Simulation summary

- CoPd<sub>2</sub>PtSi<sub>5</sub> in P3m1, #156, ε_[0001] = -3%, uniaxial: PBEsol average volume per atom 15 Å3/atom
- Cu3Au-type HfIr<sub>3</sub>, pressure: 2 GPa: LDA elastic tensor component C<sub>44</sub> 241.7 GPa, VRH Poisson's ratio 0.271, speed of sound (longitudinal, polycrystalline) 5.190 km/s, transverse acoustic velocity v<sub>T</sub> in polycrystalline form 2.909 km/s, Debye temperature from elastic constants 393.2 K
- CoFeNi<sub>2</sub> in Pmm2, #25, under +2.25% shear between [001] and [100]: MACE-MPA-0 (machine-learned potential) E<sub>strain</sub> 2.312 meV/atom, shear component of the stress tensor 2.937 GPa
- Mg<sub>2</sub>O<sub>8</sub>Si<sub>2</sub>Sn in C2/m, #12: evGW0@r2SCAN theoretical VBM–CBM gap 6.6 eV
- O<sub>6</sub>Pb<sub>3</sub>W in Fm-3m, #225, pressure: 3 GPa: r2SCAN average volume per atom 16 Å3/atom
- Mg4SSe2Te in Ama2: GW (G₀W₀@HSE06) theoretical VBM–CBM gap 3.4 eV
- MgNb<sub>2</sub> in I4/mmm, #139: PET-OMAD-S (machine-learned potential) B<sub>0</sub> 88 GPa
- BaO<sub>8</sub>PbSc<sub>4</sub> in F-43m, #216: SevenNet-0 (machine-learned potential) (remark: without LO-TO splitting) highest phonon wavenumber at q = 0 (without LO–TO splitting) 613 cm⁻¹